Calculated properties

According to PBEsol, HfTi2Ru (P4/mmm) has a N(E) within ~0.2 eV of E_F of 1.036 states/eV per atom, a ⟨v_F⟩ of 3.187 10⁵ m/s, a G_Hill of 74.80 GPa, a Hill-averaged Young's modulus of 192.7 GPa, an elastic constant C11 of 299.7 GPa and an elastic constant C12 of 84.28 GPa.